First-principles data

## the gas-phase protolysis RhH(CO)4 + HI → RhI(CO)4 + H2
transition-state theory with Eckart tunneling on PW6B95-D3(BJ)//ωB97X-D3(BJ) results
remark: the same calculation in ωB97M-V missed its lab check on rates
log₁₀ of the rate coefficient in cm³ molecule⁻¹ s⁻¹ at 100 °C in the high-pressure limit: -27.1
log₁₀ of the rate coefficient in cm³ molecule⁻¹ s⁻¹ at 200 °C in the high-pressure limit: -24.1
log₁₀ of the rate coefficient in cm³ molecule⁻¹ s⁻¹ at 300 °C in the high-pressure limit: -22.0
log₁₀ of the rate coefficient in cm³ molecule⁻¹ s⁻¹ at 400 °C in the high-pressure limit: -20.6

## cation-deficient rocksalt Al0.75Sc0.25N with 6.25% Zr and 2.08% compensating vacancies on the cation sublattice, fully relaxed Al32Sc12Zr3N48 supercell, one special quasi-random structure
HSE06 on r2SCAN+rVV10 geometries results
remark: not checked against measurements
VBO vs. wurtzite phase, anion-site alignment: 0.34 eV
CBM relative to wurtzite CBM (aligned at the anions): -1.12 eV

## In-Ga-Zn oxide (amorphous, 1:3:2 metal atomic ratio), Zn atom (bonded to 4 O; 2.44 Å from the defect) at interstitial H (charge +1; as a hydroxyl; nearest metals Ga at 2.3 Å, Zn at 2.4 Å, Ga at 3.3 Å, Zn at 3.3 Å and Zn at 3.4 Å)
r2SCAN meta-GGA results
remark: not checked against measurements; a learned potential made the glass; without the cell's charged background, about 0.2 eV higher per unit of positive charge; with the core hole its sign may differ
Zn 1s binding energy shift without final-state effects, relative to the Zn average in the defect-free film: 0.02 eV
initial-state zinc 1s core-electron binding energy minus that of the same atom without the defect: 0.14 eV

## amorphous InGaZnO4 (a-InGaZnO4), O atom (bonded to 1 Ga and 3 Zn; 2.90 Å from the defect) at an O vacancy holding one H (charge -1; as H on metal; the missing O was bonded to 3 In and 1 Zn; nearest metals Zn at 1.7 Å, In at 2.0 Å, In at 2.3 Å, In at 2.3 Å and Zn at 3.0 Å)
HSE06 on r2SCAN geometries results
remark: such values missed their lab check; a learned potential made the glass; it may ionize in a larger cell; metals trap two of the electrons, and in HSE06 such forms are almost never as stable as charge +1
electric quadrupole coupling constant C_Q of the O-17 nucleus: 2.29 MHz

## La+Ta co-substituted HfO2 with the tetragonal P42/nmc structure (cation-site fractions: 6.25% La, 6.25% Ta), lattice-matched to the polar phase's (001) plane under 0% biaxial strain, own minimum-energy orientation, cation disorder from a single Hf28La2Ta2O64 SQS
DFT-LDA results
remark: not checked against measurements; the tetragonal cell is distorted, and is tetragonal only on average
orientationally averaged ε_∞: 5.18

## decomposition of surface-bound CH2NCH2 to surface-bound CH2NCH and hydrogen adatom on Cu(111)
rev-vdW-DF2 results
remark: not checked against measurements
surface reaction energy ΔE, each adsorbate in its own cell: 0.62 eV

## ZrPd2 in I4/mmm, #139, structure optimized with r2SCAN
DFT (PBEsol) results
remark: the lattice has imaginary phonons at 295 K in one or more functionals
product of bulk resistivity and electron mean free path for current along a, with constant mean free path: 9.81 ×10⁻¹⁶ Ω m²
ρ₀λ product along c (constant mean free path approximation): 22.3 ×10⁻¹⁶ Ω m²
product of bulk resistivity and electron mean free path ρ_0λ (constant λ, conductivity averaged over directions): 12.1 ×10⁻¹⁶ Ω m²

## a-TiO2 with an OH site density of 4.1 sites/nm², full inhibitor layer of acetic acid (bound by AcOH + OH* → C2H3O2* + H2O), supercell area 1.46 nm², surface density 4.1 molecules per nm²
r2SCAN+rVV10 results
remark: this method missed its lab check on layers' densities and losses; one patch of a glass that a learned potential made
reaction energy per molecule, averaged over the layer: -0.27 eV
adsorption reaction energy of the weakest-bound molecule in the layer (negative = exothermic): -0.22 eV

## the reaction Ir(EtCp)(cod)* → Ir(cod)* + (EtCp)* on Ir(111) precovered with 3.7 NH per nm², 1.61 nm² cell, cod: 1,5-cyclooctadiene
optB88-vdW//rev-vdW-DF2 results
remark: the same calculation in rev-vdW-DF2 missed its lab check on clean surfaces' barriers; the search may have missed a lower arrangement of the layer; the saddle is mainly another motion than the bond's breaking; it binds differently on the clean surface; the clean surface's value is doubtful
transition-state destabilisation relative to the clean surface, both energies referenced to the gas (positive = less stable): 0.60 eV

## gas-phase reaction Pd(nacnac)2 → Pd(nacnac) + nacnac, nacnac: N,N'-dimethyl-2,4-pentanediiminato
ωB97M(2)//PBE0-D3(BJ) results
remark: not checked against measurements
bond dissociation enthalpy (BDE) at 298 K: 335.2 kJ/mol

## Ga dangling bond (backed by three N) with Si in place of the Ga near the interface of SiO2 on the polar faces of Al0.25Ga0.75N, depth 0.6 Å in Al0.25Ga0.75N from interface 1 between metal-polar (0001) Al0.25Ga0.75N and SiO2
HISS results
remark: one site in one model; shallow levels aren't counted; the defect moves or rebonds away from this site; its depth differs with its charge
stable charge state q at E_F = E_V (Al0.25Ga0.75N): 2 e
thermodynamically stable charge state at E_F = E_CBM in Al0.25Ga0.75N: -1 e

## In+Nb co-substituted HfO2 with the tetragonal P42/nmc structure (cation-site fractions: 3.12% In, 3.12% Nb), fully relaxed Hf30InNbO64 supercell, one special quasi-random structure
DFT-LDA results
remark: not checked against measurements
orientationally averaged ε_∞: 5.26

## Mo(Ta) Σ3 (112)/[1-10] symmetric tilt grain boundary, bcc Mo host with Ta at the boundary, 1 solute atom per 0.73 nm²
DFT (PBEsol) results
remark: only its sign in r2SCAN was checked against measurements
effect of solute on work of separation, per solute atom, Rice-Wang (positive = cohesion-enhancing, negative = embrittling), ground-state solute site on either fracture surface: -0.03 eV

## α-cristobalite SiO2(101) slab with single (Q3) silanols at a coverage of 4.9 nm⁻², C atom (in C6H15HfN2; bonded to 3 H and C; 4.1 Å above the adsorbate-free surface's top heavy atom) of the adsorbed product of the step O-Hf(NEtMe)3* → O-Hf(NEtMe)(NMeCHMe)* + HNEtMe (earlier: Hf(NEtMe)4 binds at O-H and loses NEtMe as HNEtMe), adsorption density 0.61 nm⁻²
r2SCAN+rVV10 results
remark: the product may have lower forms
internuclear distance of the carbon-hydrogen bond: 1.09 Å
bond distance R(C–C): 1.52 Å

## Co (0001), bare, butylphosphonic acid adsorbed, 1.47 nm² supercell
RPBE//r2SCAN+rVV10 results
remark: not checked against measurements
E_ads of the molecule (negative = bound): 0.20 eV

## amorphous HfO2 with 6.7 OH per nm², reaction O-H* + Ru(tmm)(CO)3 → O-Ru(CO)3(tmm·H)* (Ru(tmm)(CO)3 = tricarbonyl(trimethylenemethane)ruthenium) at a full inhibitor layer of acetylacetone (enol) (bound by Hacac + OH* → C5H7O2* + H2O; 3.3 per nm²), 1.19 nm² cell
r2SCAN+rVV10 results
remark: not checked against measurements; a higher saddle may lie on the way; a surface atom is drawn up, over an unknown barrier; an unconfirmed saddle; one patch of a glass that a learned potential made
apparent barrier (transition state vs. separated reactants): 2.50 eV
E_TS − E_IS, with the adsorbed state as initial state (IS): 3.05 eV
inhibitor-induced shift in transition-state energy (inhibited minus uninhibited surface, each at its best site): 2.21 eV

## self-trapped hole center in the peroxide configuration (q = +2) in amorphous In-Ga-Zn oxide (3:2:1 cation ratio), on atoms within a few Å of an O site at the top of the valence band, originally bonded to Ga at 1.96 Å, Zn at 1.97 Å, Zn at 2.04 Å, In at 2.32 Å
HISS results
remark: a learned potential made the glass; not checked against measurements, and a related check on crystals missed; one site in one model
(2+/0) CTL below the CBM: 1.81 eV
(2+/0) CTL above the VBM: 1.63 eV

## interstitial H in amorphous Ga-Zn oxide (Ga:Zn = 1:2), 156-atom sample no. 5
r2SCAN meta-GGA results
remark: a learned potential made the glass; not checked against measurements
average energy across every O site relative to the most stable form found, +1 charge state: 0.82 eV
spread (standard deviation) of the site energies over all O sites, charge state +1: 0.33 eV

## decomposition of adsorbed Al(acac)I2 to adsorbed AlI2 and an adsorbed acetylacetonate ligand on the Al/Ni-terminated (110) surface of NiAl, acac: acetylacetonate
harmonic transition-state theory on optB88-vdW//rev-vdW-DF2 results
remark: the same calculation in rev-vdW-DF2 missed its lab check on barriers; the path may rise further; only an estimate, as no saddle converged; further bonds break past the saddle
log10 of the forward rate constant in s⁻¹ at 200 °C: 6.4
log10 of the forward rate constant in s⁻¹ at 300 °C: 7.6
log10 of the forward rate constant in s⁻¹ at 400 °C: 8.4
log10(k_rev/s⁻¹) at 300 °C, per site at unit coverages: 5.9
log10 of the reactive uptake coefficient per gas-surface collision at T = 300 °C: -3.7

## F in place of one Si atom 0.4 Å below the Sc-terminated ScSi(010) surface, axes c < a < b, F relaxes off the site
r2SCAN+rVV10 on rescaled rev-vdW-DF2 geometries results
remark: the same calculation in rev-vdW-DF2 missed its lab check on pure metals; run without spin, though it may be magnetic
substitutional formation energy E_f (μ_F from gaseous HF minus 1/2 H2, μ_Si from bulk solid Si): -0.90 eV
E_segr from a like site at 5.4 Å depth to this site (negative if exothermic): -1.07 eV

## gas-phase ion-pair formation e⁻ + SiMe3(OPh) → SiMe2(OPh)⁺ + CH3⁻ + e⁻
PBE0-D3(BJ)//ωB97X-D3(BJ) results
remark: not checked against measurements
E_th (thermochemical, 0 K): 10.01 eV

## P_b-type Ge dangling bond (•Ge≡Ge3) near the interface between Ge(001) and nitrided GeO2, 0.9 Å into the Ge from interface 2, total charge 0, reaction: Ge• + H2 → Ge-H + H
LC-ωPBE + transition-state theory with a kT/h prefactor results
remark: one path at one site in one model; the released atom ends up bonded, not free; not checked against measurements
log10 of the zero-point-energy-corrected forward reaction frequency in Hz (s⁻¹) at 125 °C: -3.8
log10 of the zero-point-energy-corrected forward reaction frequency in Hz (s⁻¹) at 400 °C: 3.3
log10 of the reverse-reaction rate per second with zero-point vibrational energy correction, 125 °C: 5.4
log10 of the reverse-reaction rate per second with zero-point vibrational energy correction, 400 °C: 8.7

## a-Al2O3 with an OH site density of 7.2 sites/nm², reaction O-H* + RuCpEt(CO)2 → O-RuEt(CO)2* + CpH (RuCpEt(CO)2 = dicarbonyl(cyclopentadienyl)(ethyl)ruthenium), 1.11 nm² supercell
HSE06-D3(BJ)//r2SCAN+rVV10 results
remark: r2SCAN+rVV10 missed its lab check on barriers; a higher saddle may lie on the way; one patch of a glass that a learned potential made; the slab has a lower form
apparent barrier (transition state vs. separated reactants): 0.38 eV

## amorphous In-Ga-Zn oxide (In:Ga:Zn = 2:1:1), O atom (bonded to 3 In and 1 Ga; 3.57 Å from the defect) at interstitial H (charge -1; as a hydroxyl; nearest metals Ga at 2.5 Å, Ga at 2.6 Å, In at 2.8 Å, Ga at 3.1 Å and Ga at 3.1 Å)
r2SCAN meta-GGA results
remark: such values missed their lab check; a learned potential made the glass; it may ionize in a larger cell; metals trap two of the electrons, and in HSE06 such forms are almost never as stable as charge +1; includes a lasting rearrangement of the glass
electric quadrupole coupling constant C_Q of the O-17 nucleus: -3.18 MHz
electric field gradient asymmetry parameter: 0.82